First-principles data

* rhombohedral Hf2CO (space group R-3m, rhombohedral), Ta_Hf, 1 out of 14: r2SCAN near-Fermi-level density of states (DOS, window half-width ≈ 0.4 eV) 0.270 states/eV per atom
* tetragonal MgNiH2 (space group P4/mmm, tetragonal), Zn_Ni, 12.5% Zn-doped, at a (001) biaxial strain of +1% (ordered structure's axes): PBEsol near-Fermi-level density of states (DOS, window half-width ≈ 0.4 eV) 0.184 states/eV per atom
* orthorhombic TaVO5 (space group Pnma, orthorhombic), H_i^×, simulation box of 28 atoms: r2SCAN greatest distance moved by any host atom 0.024 Å
* InGaP2 (space group Pmn21): r2SCAN unit cell dimension a 4.003 Å, length of lattice vector b 8.049 Å, unit-cell parameter c 5.677 Å
* monoclinic Li3PSe3S (space group Cm, monoclinic): LDA polycrystalline longitudinal sound velocity 3.812 km s⁻¹, shear sound speed (polycrystalline) 1.768 km s⁻¹, θD from elastic constants 216.4 K
* tetragonal ZrTi2N3 (space group I4/mmm, tetragonal), (110) surface, 4.4 Å thick film: PET-OMAD-S (machine-learned potential) surface energy 1.34 J/m²
* GeSb2Se2Te2 (space group R3m), sheet, 1 layer: HSE06 (remark: doubtful: the step to a band edge, which was taken from another method's bands, may not hold here) VBM depth below vacuum 4.83 eV
* trigonal WSiC2 (space group P3m1, trigonal), (11-20) surface, 6.2 Å thick film: PBEsol EA 4.60 eV
* ZrGeO4 (space group I-4m2), (100) surface, 3.9 Å film: PBE VBM depth below vacuum 7.70 eV
* rhombohedral ordered In0.75Ga0.25P0.75As0.25 (space group R3m, rhombohedral), P_Ga^×, simulation box of 32 atoms: PBEsol average displacement of first-nearest-neighbor atoms away from the defect site -0.044 Å, greatest distance moved by any host atom 0.195 Å
* rock-salt NaCl (space group Fm-3m): HSE06@PBE computed band gap 6.46 eV [experimental value: band gap = 8.75 eV (rock salt, mostly low-temperature values)]
* monoclinic Mg2SnBr6 (space group C2/m, monoclinic), atomically thin sheet, layer number N = 1: PBE+D3(BJ) computed band gap 2.90 eV
* zinc-blende GaN (space group F-43m, cubic): HSE06@PBE computed Eg^dir 3.025 eV [experimental value: band gap = 3.27 eV (zincblende, direct)]
* monoclinic ordered In0.25Ga0.25Al0.5P (space group Cm, monoclinic), (010) surface, 9.8 Å thick film: r2SCAN VBM depth below vacuum 5.76 eV
* alpha2-Ti3Al, Zn_Al, 1 out of 6: PBEsol unit cell dimension a 5.672 Å, unit-cell parameter c 4.609 Å, mean dopant–neighbour distance over the 12 closest atoms 2.825 Å, change in cell volume per atom -0.473 %
* CuSnO2 (space group I4mm), (100) surface, 5.8 Å film: PBEsol ⟨dNN⟩ 1.981 Å, z_max − z_min of the slab's atomic positions 3.975 Å, shortest interatomic distance 1.920 Å